Computed values

With DFT (r2SCAN), we obtain for diffusion of interstitial Mo in Ni2Si (space group No. 62) (c > a > b) a Bader charge on Mo at the saddle point of 0.40 e, a μ(Mo) at the transition state of 0 μB, a transition-state relaxation volume of 27.9 Å^3, a shortest Mo-Ni interatomic distance at the saddle point of 2.25 Å and a shortest Mo-Si interatomic distance at the saddle point of 2.29 Å.

With DFT (r2SCAN), we obtain for Mo_i in amorphous As2Se3 (charge state 0, averaged over the lowest-energy site in each cell) (remark: a learned potential made the glass; the guest binds to a flaw of the glass in some cells) an atoms-in-molecules (AIM) charge on Mo of 1.12 e and a total spin moment of the cell of 0.0 μB.

Calculations on the Mo_i defect in Nb4N3 (space group No. 139) with DFT (r2SCAN) yield a partial charge on molybdenum from Bader analysis of -0.05 e, a local magnetic moment on Mo of 0 μB, a relaxation volume of 18.5 Å^3, a d_min(Mo-N) of 2.28 Å and a d_min(Mo-Nb) of 2.34 Å.

With DFT (r2SCAN), we obtain for an extra Mo atom in densified amorphous SiO2 (charge 0, mean over cells' lowest sites) (remark: the glass is a bond-switching model) an atoms-in-molecules (AIM) charge on Mo of 1.04 e and a total spin moment of the cell of 4 μB.